First-principles data

| compound | space group | functional | remark | formation enthalpy [eV/atom] |
|---|---|---|---|---|
| BiNbO4 | P-1 | DFT-r2SCAN | - | -2.30 |
| MoWSe₆ | Amm2 | r²SCAN+rVV10 | - | -0.03 |
| TaNb₄Mo₅ | P4/mmm | DFT-r2SCAN | - | -0.15 |
| ScPdIn₂ | C2/m | DFT-HSE06 | doubtful: it includes the strain energy of another functional's geometry | -0.68 |